Simulation summary

At the optB88-vdW//rev-vdW-DF2 level, N2* on Ru(0001) bearing 1.9 pre-adsorbed 1,3-cyclohexadiene (chd) molecules per nm² (1.59 nm² cell, chd: 1,3-cyclohexadiene) (remark: the same calculation in rev-vdW-DF2 missed its lab check on clean surfaces) shows an Ead (negative = bound) of -0.86 eV.
According to LAK on r²SCAN geometries, an H atom (neighbours In at 1.79 Å (which has 4 O), Zn at 2.11 Å (4 O); nearest O at 2.52 and 2.66 Å) at an O vacancy with one H 2.5 Å away (charge -1; as H on metal; the missing O was bonded to 2 In, 1 Ga and 1 Zn; the metals nearest to the vacant site are In at 1.8 Å, In at 1.9 Å, Ga at 2.3 Å, Zn at 2.5 Å and Zn at 3.7 Å) in non-crystalline In–Ga–Zn oxide with [In]:[Ga]:[Zn] = 1:3:2 (remark: such values missed their lab check, which had only other elements; a learned potential made the glass; metals trap two of the electrons, and in HSE06 such forms are almost never as stable as charge +1) has a ²H quadrupolar coupling constant (C_Q) of 0.049 MHz and a quadrupolar asymmetry parameter ηQ of 0.28.
At the r²SCAN level, an O atom (neighbours In at 2.15 Å (which has 6 O), In at 2.17 Å (5 O), In at 2.28 Å (6 O), In at 2.37 Å (5 O); 2.5 Å from the defect) at an O vacancy (charge +2; the missing O was bonded to 3 In; nearest metals In at 2.3 Å, In at 2.7 Å, In at 2.8 Å, Zn at 2.9 Å and Zn at 3.0 Å) in amorphous In-Zn oxide (In:Zn = 2:1) (remark: such values missed their lab check; a learned potential made the glass; includes a lasting rearrangement of the glass) shows a nuclear quadrupole coupling constant C_Q of ¹⁷O of 3.29 MHz and a quadrupolar asymmetry parameter ηQ of 0.73.
According to r²SCAN+rVV10, one He atom in BSG dielectric containing four boron atoms per 15 silicon atoms (represented by Si30B8O72) (at one cell's bottleneck, in a ring of 6 Si, 2 B and 8 O atoms, centred 2.07 Å from the nearest atom of the undisturbed glass, closest contact He to O 2.26 Å) (remark: not checked against measurements; the glass is a bond-switching model) has a gas permeation barrier, taken as the maximum insertion energy along the easiest path through the glass with respect to the free gas of 0.27 eV, an overall diffusion barrier along the optimal minimum-energy path (MEP) through the glass, referenced to the lowest-energy site of 0.30 eV and a ZPE correction to the activation energy of permeation of 0.04 eV.
According to RPBE on rescaled r²SCAN geometries, an extra S atom in amorphous TaN (in one cell, at the most stable site, with nearby atoms Ta 2.37, Ta 2.43, Ta 2.46, Ta 2.67 Å away, without zero-point energy) (remark: not checked against measurements; the glass itself settled at a site, which makes this unsure; a most stable site has a host atom moved to another place, and a lower one may have been missed; a learned potential made the glass) has a lowest site solution energy per atom referenced to gaseous S2 in its triplet state of -1.54 eV.
At the HSE06 level, Mn_i-B_Si in diamond cubic silicon (Fd-3m) (μ_tot(q = +1) = 5 μB, μ_tot(q = 0) = 4 μB) (remark: such energies were too low in their lab check) shows a vertical optical emission energy, conduction band to defect, charge +1 before capture of 0.29 eV, a vertical photoionisation energy for electron release from charge state 0 of 0.45 eV, an Eem^vert (h⁺ capture, initial q = 0) of 0.69 eV and an E_opt (vertical), hole photoionization to the valence band from charge +1 of 0.85 eV.
At the BEEF-vdW on rev-vdW-DF2 geometries level, an ordered monolayer of the phosphonic acid C6H7O3P (R-PO(OH)2 → RPO3* + H2, R = phenyl) on bare Al(111) (4.84 molecules per nm², 2 per cell) (remark: not checked against measurements; a thicker slab binds a little more weakly; the molecules pull a cation off the surface, and may etch it) shows a grafting energy per molecule from the vapour onto the ungrafted surface (favourable when negative) of -3.87 eV.
At the LC-ωPBE-D3(BJ)/SMD//B3LYP-D4 level, cleavage of the Si–O bond in Si(CH3)2(OH)-OSi(OH)3, a molecular model of low-k organosilicate glass, by the HF2⁻ ion in water (extra explicit waters: 3, etchant: 1 M, mechanism: associative) (remark: this method missed its lab check; no saddle was found, so a constrained structure stands in for it) shows a ΔG_TS2 (Si-O breaking + H transfer, T = 25 °C, relative to the free reactants) of 84.1 kJ mol⁻¹.
At the LAK on r²SCAN geometries level, an O atom (bonded to 2 Ga and 1 Zn; 3.22 Å from the defect) at an O vacancy (charge 0; the missing O was bonded to 1 Ga and 2 Zn; nearest metals Zn at 1.3 Å, Ga at 1.6 Å, Zn at 2.2 Å, Zn at 3.4 Å and Ga at 3.4 Å) in amorphous gallium-zinc oxide (1:2 Ga:Zn) (remark: such values missed their lab check; a learned potential made the glass) shows a nuclear quadrupole coupling constant C_Q of ¹⁷O of 4.47 MHz.
According to LAK on r²SCAN geometries, an In atom (bonded to 6 O; 3.56 Å from the defect) at an O vacancy holding one H (charge -1; as H on metal; the missing O was bonded to 1 In, 1 Ga and 2 Zn; nearest metals Zn at 1.6 Å, Ga at 1.7 Å, Zn at 2.0 Å, In at 2.6 Å and Zn at 3.2 Å) in amorphous In-Ga-Zn oxide (In:Ga:Zn = 4:2:3) (remark: such values missed their lab check, which had only other elements; a learned potential made the glass; it may ionize in a larger cell; metals trap two of the electrons, and in HSE06 such forms are almost never as stable as charge +1) has an indium-115 quadrupolar coupling C_Q of -134 MHz.
According to r²SCAN on HSE06 geometries, a Ta_i center in 4H-silicon carbide (P6_3mc) (4H polytype, charge +2, spin 1/2, about Cs symmetry, nucleus: C with 4 Si at 1.88 to 1.89 Å, 4.61 Å from the atom with the most spin, mean of 2 alike) (remark: in a test radical the isotropic part was over 25% off the all-electron value) has an isotropic HFCC for ¹³C of 8.19 MHz and a dipolar ¹³C hyperfine coupling constant T (A∥ = a_iso + 2T) of 0.79 MHz.
According to r²SCAN, a Zn atom (neighbours O at 1.90, 1.97 and 2.06 Å; H at 1.63 Å; nearest metal Zn at 2.83 Å; 1.63 Å from the defect) at an O vacancy holding one H (charge +1; as H on metal; the missing O was bonded to 1 Ga and 2 Zn; nearest metals Zn at 1.7 Å, Zn at 1.9 Å, Ga at 2.4 Å, Zn at 2.8 Å and Zn at 2.8 Å) in amorphous Ga-Zn oxide (Ga:Zn = 1:5) (remark: such values missed their lab check; a learned potential made the glass) has a ⁶⁷Zn quadrupolar coupling constant C_Q of 23.6 MHz and a quadrupolar asymmetry parameter ηQ of 0.16.
According to ωB97M-V//r²SCAN+rVV10, the reaction O-SiH2Cl* + H2O → O-SiH2(OH)* + HCl (co-reactant's ligand exchange; following O-H* + SiH2Cl2 → O-SiH2Cl* + HCl; the grafted Si is bonded to one O of the surface) on a-InGaZnO4 surface, OH coverage 6.9 nm⁻² (1.16 nm² supercell) (remark: not checked against measurements; one patch of a glass that a learned potential made) has an E_ads of the unreacted molecule (negative = bound) of -0.71 eV and a reaction energy at the most stable site found, from separated reactants to separated products of -0.11 eV.
At the r²SCAN with a full core hole level, an O atom (of a hydroxyl; neighbours Ga at 1.90 Å (which has 4 O), Ga at 1.90 Å (4 O); H at 0.969 Å; 0.97 Å from the defect) at interstitial H (charge +1; as a hydroxyl; nearest metals Ga at 2.5 Å, Ga at 2.5 Å, Ga at 2.8 Å, Zn at 3.1 Å and Zn at 3.3 Å) in amorphous gallium-zinc oxide (5:1 Ga:Zn) (remark: such values missed their lab check; a learned potential made the glass) shows an O K-edge absorption onset shift relative to the same atom without the defect of 2.53 eV and an O K-edge NEXAFS centroid shift referenced to the same atom without the defect of 1.35 eV.
At the r²SCAN ΔSCF on r²SCAN+rVV10 geometries level, a C atom (in CH3Al; bonded to 3 H and Al) of the adsorbed product of the step O-H* + O-AlMe2* → (O)2AlMe* + CH4 (earlier: AlMe3 monomer binds at O-H and loses Me as CH4) on amorphous Ta2O5 with 4.7 OH per nm² (coverage 0.79 per nm²) (remark: its lab check passed, but had no case like this; one small patch, and a learned potential made the glass; the surface is metastable, as it has a lower form; the product may have lower forms) shows a C 1s core ionization energy (relative to the vacuum level of the surface with no adsorbate, calibrated using one experimental peak) of 288.20 eV.
At the DD-PBE0 on HSE06 geometries level, V_N-Mn_Ga in wurtzite gallium nitride (charge -1, spin 2, about C1 symmetry, nucleus: Ga with 3 N at 1.96 to 2.00 Å, 2.82 Å from the atom with the most spin) (remark: may be spin-contaminated) shows an atomic spin population (Voronoi partitioning) of -0.044 electrons.